Zr3Nb3Ir2 [Pmm2], on the lattice of Ti3Nb3Ir2
functional: r²SCAN
calculated band gap: 0.0 eV

As2SSe2 [R-3m], +1.5% biaxial strain in the (0001) plane
functional: LDA
average volume per atom: 21 Å³/atom

Ba4Li3AgAs4 [Imm2, #44]
functional: r²SCAN
softest optical mode frequency at q = 0 (negative if unstable): 64.31 cm⁻¹

TiPt5 [Cmmm, #65]
functional: PBEsol
average volume per atom: 15 Å³/atom

Li3AgTe [P63/m]
functional: PBEsol
softest optical mode frequency at q = 0 (negative if unstable): -63.01 cm⁻¹

Hg4SnS4Te [R3m, #160]
functional: TASK
N(E) within ~0.2 eV of E_F: 0.206 states/eV per atom

C2Br4S2 [P21/c, #14]
functional: rVV10
Br-site bond distance averaged over the first neighbor shell: 2.009 Å

CoNi2Ag [R-3m, #166]
functional: PBEsol
longitudinal wave speed c_L in a polycrystal: 5.382 km s⁻¹
S-wave velocity of the polycrystalline material: 2.723 km s⁻¹
Debye characteristic temperature from elastic data: 396.0 K

Os4Al3Si [P4/mmm, #123]
functional: HISS
average volume per atom: 13 Å³/atom

W4CuGa [I422, #97]
functional: r²SCAN
calculated band gap: 0.0 eV

Ru4NiPt3P4 [P-43m]
functional: HSE06
longitudinal wave speed c_L in a polycrystal: 5.914 km s⁻¹
S-wave velocity of the polycrystalline material: 3.064 km s⁻¹
Debye characteristic temperature from elastic data: 425.5 K

TiCo2In [Fm-3m]
functional: MACE-MPA-0 (machine-learned potential)
remark: without LO-TO splitting
highest optical phonon frequency at Γ: 217 cm⁻¹

SnPbGe3Si3 [Pm, #6], under biaxial strain of -1.6% in the (001) plane
functional: SevenNet-0 (machine-learned potential)
strain energy per atom: 2.818 meV atom⁻¹
average in-plane stress (σ_xx + σ_yy)/2 (tensile > 0): -1.131 GPa

CdZnAl3InO8 [Cm, #8]
functional: HSE06
average volume per atom: 11 Å³/atom

SrAu2GaSn [Imm2]
functional: PBEsol
average volume per atom: 22 Å³/atom

Mg2CdZn3O6 [P3m1, #156]
functional: MS1
remark: doubtful: it includes the strain energy of another functional's geometry
formation enthalpy: -1.7 eV/atom